## CaZnGe (P6<sub>3</sub>/mmc)
LDA results
electronic density of states near the Fermi level (within about 0.2 eV): 0.209 states/eV per atom

## Hf<sub>4</sub>IrRh<sub>3</sub>As<sub>4</sub> (P-43m)
r²SCAN results
cell length a: 6.050 Å
theoretical density: 11.36 g/cc
mean distance to the closest neighbouring atom: 2.617 Å

## Y<sub>3</sub>IrCuNiAl<sub>3</sub> (P-62m)
PBEsol results
atomic volume: 18 Å³ per atom

## BaPbI (R-3m)
rev-vdW-DF2 results
remark: without LO-TO splitting
top zone-centre optical mode: 115 1/cm

## Ni<sub>2</sub>AuCuSn<sub>4</sub> (P-3m1)
r²SCAN results
electronic density of states near the Fermi level (within about 0.2 eV): 0.403 states/eV per atom
modulus of rigidity (Hill average): 44.08 GPa
Hill-averaged Young's modulus: 116.5 GPa
elastic stiffness coefficient c<sub>11</sub>: 154.4 GPa
elastic stiffness coefficient c<sub>12</sub>: 92.00 GPa
elastic stiffness coefficient c<sub>13</sub>: 77.30 GPa

## C<sub>4</sub>F<sub>4</sub>S<sub>3</sub> (P-1)
rVV10 results
remark: doubtful
harmonic mean of the directional hole effective masses: 6.162 mₑ

## Ag<sub>3</sub>LaZr<sub>2</sub> (P4/mmm)
BEEF-vdW results
calculated energy gap: 0.0 eV

## Mg<sub>2</sub>Cd<sub>3</sub>S<sub>3</sub>Te<sub>2</sub> (R3m)
revTPSS results
remark: doubtful: it includes the strain energy of another functional's geometry
enthalpy of formation: -0.7 eV atom⁻¹

## Sc<sub>4</sub>N<sub>2</sub>Te<sub>3</sub> (Pnma), [100] axis strained uniaxially by +1.5%
r²SCAN results
atomic volume: 23 Å³ per atom

## ZnAg<sub>2</sub>C<sub>2</sub>O<sub>6</sub> (P-3)
HSE06 results
calculated lowest direct band-gap energy E<sub>dir</sub>: 4.303 eV

## PtCo<sub>3</sub>Ni (R3m), [010] axis strained uniaxially by +1.5%
LDA results
electronic density of states near the Fermi level (within about 0.2 eV): 1.207 states/eV per atom
near-E<sub>F</sub> spin polarization: -70.02 %
maximum local spin moment: 1.697 μB

## RuNiCu5Al (Pmm2)
PBEsol results
electronic density of states near the Fermi level (within about 0.2 eV): 0.758 states/eV per atom